Simulation summary

bixbyite In2O3, vacancy–N complex (V(In)–N(O)), charge +1, spin 1/2, on the In site with 6 O at a mean 2.19 Å, about C1 symmetry, nucleus: In with 5 O at 2.09 to 2.24 Å, 3.45 Å from the atom with the most spin by DD-PBE0 on HSE06 geometries (remark: this charge is never the stable one) => C_Q(¹¹⁵In) -151 MHz, site spin magnetisation (Voronoi-cell integration) 0.001 electrons
InGaZnO4 (space group P2/m, No. 10), W at the Ga position, Ga and Zn ordered in rows, charge +2, spin 1/2, about Cs symmetry, nucleus: In with 6 O at 2.15 to 2.32 Å, 3.73 Å from the atom with the most spin by PBEsol on HSE06 geometries (remark: sensitive to the k-mesh) => C_Q(¹¹⁵In) 217 MHz, site spin magnetisation (Voronoi-cell integration) 0.004 electrons